When Cd replacing Pd (site 2 of 3) in Mg2Pd3Sn2 (R3m) (1/12 substitution) is calculated with DFT (PBEsol) (remark: doubtful), the substitutional energy is 1.84 eV. When Cr replacing W in delta-NW (P-6m2) (1/18 substitution) is calculated with DFT (PBEsol), the substitutional energy is -1.32 eV. We ran DFT (PBEsol) on Ti replacing Hf (4-fold site) in CHf3N2Nb (I4mm) (1/15 substitution) and found that its substitutional energy is -0.03 eV. When S substituting for Se (next to 3 Cd and 1 Zn) in Cd2ZnSe3 (P31m) (1 in 18) is calculated with DFT (PBEsol), the substitutional energy is -0.23 eV. We ran DFT-LDA on La substituting for Sr in SrMg11Pt (C2/m) (1 in 4) (remark: doubtful: it includes the strain energy of another functional's geometry) and found that its substitutional energy is -0.24 eV. We ran DFT-LDA on Sb substituting for Se (site 4 of 8) in Cd4HgZn3Se8 (P3m1) (1 in 24) (remark: doubtful: it includes the strain energy of another functional's geometry) and found that its substitutional energy is 2.25 eV. We ran WC on P replacing O (4-fold site) in orthorhombic CaGeO3 perovskite (1/24 substitution) (remark: doubtful: it includes the strain energy of another functional's geometry) and found that its substitutional energy is 7.18 eV. When Se replacing S in corundum-type In2S3 (1/24 substitution) is calculated with r2SCAN+D4, the substitutional energy is 0.37 eV. We ran PET-OMat-S (machine-learned potential) on Ga substituting for Zn in Cu7Zn (Fm-3m) (1 in 4) and found that its substitutional energy is -0.16 eV. When Hg replacing In in InLa3Mg2 (C2/m) (1/4 substitution) is calculated with DFT-LDA (remark: doubtful: it includes the strain energy of another functional's geometry), the substitutional energy is -0.05 eV. When Ga substituting for Si in Ba2SiS4 (P21/m) (1 in 4) is calculated with r2SCAN meta-GGA, the substitutional energy is 1.80 eV. When Ag replacing Zn in CaCu2Zn2 (I4/mmm) (1/10 substitution) is calculated with r2SCAN meta-GGA, the substitutional energy is 0.33 eV.